Simulation summary

At the DFT-PBEsol level, the band of the bend of CH bonded to two C and Hf (mixed with the C-C stretch of CH bonded to two C and Hf; the 2nd highest in wavenumber of 5 such; 4 modes per cell) at the reacting site after the step O-H* + Hf(MeCp)2Me(OMe) → O-Hf(MeCp)2(OMe)* + CH4 on α-cristobalite SiO2(101) with 4.9 single silanols per nm² (1.6 nm² cell) (remark: such values missed their lab check in r2SCAN+rVV10; another conformer than in r2SCAN+rVV10; the product may have lower forms) shows an intensity-weighted ⟨ν̃_harm⟩ of 1035 cm^-1.

According to DFT-PBEsol, the band of the umbrella of CH3 bonded to Pt (2 modes per cell) at the reacting site after the step Pt(MeCp)Me3 → Pt(MeCp)Me2* + Me* on Ru(0001) with hcp-site O at one-quarter-monolayer coverage in a (2×2) arrangement (cell area 1.0 nm²) (remark: such values missed their lab check in r2SCAN+rVV10; the product may have lower forms) has an intensity-weighted ⟨ν̃_harm⟩ of 1182 cm^-1.

According to RPBE at r2SCAN's lattice, the Ti–S complex (TiHf–SO) in m-hafnia (charge +4, at a 3-fold site of O, C1 symmetry, local vibrational mode: the highest of 2, mainly a stretch of O-S) (remark: its lab check passed, but had no case like this) has a harmonic frequency ω of 905 cm^-1.

At the rev-vdW-DF2 level, the band of the bend of GeH bonded to Ge and two Si (2 modes per cell) at the reacting site before the step Br* + H* → HBr(g) (at two bonded surface atoms (Ge-Br and Ge-H)) on Si(110) surface with all other sites capped by H (cell area 1.3 nm²) shows an intensity-weighted ⟨ν̃_harm⟩ of 550 cm^-1.

According to r2SCAN+rVV10, the band of the skeletal bend at N bonded to two C, Hf and Ir (mixed with the skeletal bend at Hf bonded to three Ir and three N; the lower in wavenumber of 2 such; 2 modes per cell) at the reacting site after the step Hf(NMe2)4 → Hf(NMe2)3* + NMe2* on bare Ir(111) (1.0 nm² cell) (remark: such values missed their lab check in r2SCAN+rVV10; the product may have lower forms) has an intensity-weighted ⟨ν̃_harm⟩ of 448 cm^-1 and a harmonic vibrational frequency upon H-to-D isotopic substitution of 387 cm^-1.

According to DFT-r2SCAN, the N–Be complex (NP–BeIn) in indium(III) phosphide (InP) (charge +2, Cs symmetry, local vibrational mode: the highest of 9 found about its light atoms, shared by the defect's Be and N) has a harmonic frequency ω of 1106 cm^-1, a harmonic vibrational frequency (64-site supercell, single k-point) of 1117 cm^-1 and a harmonic LVM frequency (defect nitrogen as ¹⁵N instead of ¹⁴N) of 1084 cm^-1.

At the rev-vdW-DF2 level, the band of the bend of OH bonded to Hf and two La (the 3rd highest in wavenumber of 4 such; one mode per cell) at the reacting site before the step O-HfCl3* + H2O → O-HfCl2(OH)* + HCl (earlier: HfCl4 binds at O-H and loses Cl as HCl) on hydroxyl-covered (0001) facet of hexagonal-phase La2O3 (10.0 OH/nm²) (cell area 1.2 nm²) (remark: such values missed their lab check in r2SCAN+rVV10; one of several forms of this termination; less sure, as it couples to atoms that were held) shows a harmonic frequency ω of 739 cm^-1.

At the rev-vdW-DF2 level, the band of the symmetric N-H stretch of weakly hydrogen-bonded NH2 bonded to Si (one mode per cell) at the reacting site before the step N-HfCl(NH2)2* + NH3 → N-Hf(NH2)3* + HCl (earlier: HfCl4 binds at N-H and loses Cl as HCl, then NH3 replaces the grafted group's Cl with NH2, releasing HCl (twice)) on β-Si3N4(0001) (NH2: 6.0 nm⁻², NH: 6.0 nm⁻²) (cell area 1.5 nm²) (remark: such values missed their lab check in r2SCAN+rVV10) shows a harmonic frequency ω of 3391 cm^-1.